Calculated properties

r²SCAN+rVV10 run on InGaS₃ (P3̄m1, #164) finished: net magnetization = 0.00 μB/atom
r²SCAN+rVV10 run on Cd₂ZnTeO₆ (R3, #146) finished: heat of formation = -1.41 eV per atom
r2SCAN meta-GGA run on Eu₃MgSi₂O₈ (C2/c, #15) finished: calculated minimum direct energy gap = 0.79 eV
r2SCAN meta-GGA run on TlTaCl₆ (C2/c, #15) finished: electronic dielectric constant = 4.05
r2SCAN meta-GGA run on CdGeS3 (I-42d) finished: calculated Kane energy parameter of the lowest vertical band-to-band transition = 2.38 eV
r²SCAN+rVV10 run on CaBiI (P4/nmm, #129) finished: crystal density = 6.44 g cm⁻³, E_compound − E_competing phases = 24 meV atom⁻¹, E_coh = 3.28 eV per atom, DOS(EF) = 0.16 per eV per atom
r2SCAN meta-GGA run on CaGa₂F₆ (R3̄, #148) finished: heat of formation = -3.08 eV per atom
GW (G₀W₀@r²SCAN) run on CaGeN₂ (I4̄2d, #122), start: r²SCAN finished: calculated band-gap energy = 4.33 eV
HSE06 hybrid DFT run on BeTh₂O₄Se (Pbcm, #57) finished: cell volume per atom = 14.3 Å³/atom
HSE06 hybrid DFT run on Li3(CN2)(OCN) (R3m) finished: calculated minimum direct energy gap = 4.21 eV, crystal density = 1.61 g cm⁻³
PBEsol, Reuss's bound at 300 K run on BaPt2Cd4 (P42/mnm) finished: PBEsol Reuss bulk modulus KR at 300 K = 76.4 GPa
r2SCAN meta-GGA run on CsHgTaTe₄ (I4̄, #82) finished: crystal density = 6.04 g cm⁻³, E_compound − E_competing phases = 29 meV atom⁻¹, E_coh = 3.16 eV per atom